{"formula": "ordered Mg0.25Cd0.25Zn0.5Te", "sg": "I-42m", "xc": "r²SCAN+rVV10", "volumetric mass density [g/cc]": 5.22, "signed distance to the hull of all other phases (positive above) [meV atom⁻¹]": 17, "cohesive energy of the solid [eV/atom]": 2.70}
{"formula": "cubic cobalt zirconium hexafluoride", "xc": "r²SCAN", "volumetric mass density [g/cc]": 3.34, "signed distance to the hull of all other phases (positive above) [meV atom⁻¹]": 25, "cohesive energy of the solid [eV/atom]": 5.31}
{"formula": "Ca2C3", "sg": "C2/m", "xc": "r²SCAN+rVV10", "volumetric mass density [g/cc]": 2.67, "signed distance to the hull of all other phases (positive above) [meV atom⁻¹]": -163, "cohesive energy of the solid [eV/atom]": 5.81}
{"formula": "Hf2GaSb3", "sg": "P-4m2", "xc": "rev-vdW-DF2", "volumetric mass density [g/cc]": 9.91, "signed distance to the hull of all other phases (positive above) [meV atom⁻¹]": -28, "Fermi-level density of states [per eV per atom]": 0.39}
{"formula": "GaFe3Li4O8", "sg": "R-3m", "xc": "HSE", "volumetric mass density [g/cc]": 4.52, "signed distance to the hull of all other phases (positive above) [meV atom⁻¹]": 48}
{"formula": "SnTi3N", "sg": "Cmcm", "xc": "r²SCAN", "volumetric mass density [g/cc]": 6.14, "signed distance to the hull of all other phases (positive above) [meV atom⁻¹]": -32, "cohesive energy of the solid [eV/atom]": 5.50, "Fermi-level density of states [per eV per atom]": 0.62}
{"formula": "IrCu3", "sg": "Pnma", "xc": "r²SCAN", "volumetric mass density [g/cc]": 12.89, "signed distance to the hull of all other phases (positive above) [meV atom⁻¹]": 29, "cohesive energy of the solid [eV/atom]": 4.66, "Fermi-level density of states [per eV per atom]": 0.41}
{"formula": "NiGeTeO6", "sg": "P-31c", "xc": "r²SCAN+U", "volumetric mass density [g/cc]": 6.19, "signed distance to the hull of all other phases (positive above) [meV atom⁻¹]": 18}
{"formula": "FeIr3", "sg": "P-6m2", "xc": "r²SCAN", "volumetric mass density [g/cc]": 19.05, "signed distance to the hull of all other phases (positive above) [meV atom⁻¹]": 113, "cohesive energy of the solid [eV/atom]": 6.51, "Fermi-level density of states [per eV per atom]": 0.95, "measured": "FeIr3 (chengdeite, Pm-3m): density = 19.3 g/cm³ (X-ray density)"}
{"formula": "Nb5TiC6", "sg": "C2/m", "xc": "r²SCAN", "volumetric mass density [g/cc]": 7.30, "signed distance to the hull of all other phases (positive above) [meV atom⁻¹]": -1, "cohesive energy of the solid [eV/atom]": 7.59, "Fermi-level density of states [per eV per atom]": 0.35}
{"formula": "NiGeP", "sg": "P2_1/c", "xc": "r²SCAN", "volumetric mass density [g/cc]": 6.23, "signed distance to the hull of all other phases (positive above) [meV atom⁻¹]": 47, "cohesive energy of the solid [eV/atom]": 4.25, "Fermi-level density of states [per eV per atom]": 0.13}
{"formula": "TiHoO3Cl", "sg": "C2/m", "xc": "r²SCAN+rVV10", "volumetric mass density [g/cc]": 5.67, "signed distance to the hull of all other phases (positive above) [meV atom⁻¹]": 56}